When YAlO₃ (yttrium monoaluminate) (space group R-3, no. 148) is calculated with DD-RSH-CAM, the calculated E_gap is 8.1 eV.

When SnHfSi2O8 (space group Cmm2) is calculated with GGA-PBEsol (remark: without LO-TO splitting), the highest-frequency Γ mode without LO–TO splitting is 865 cm⁻¹.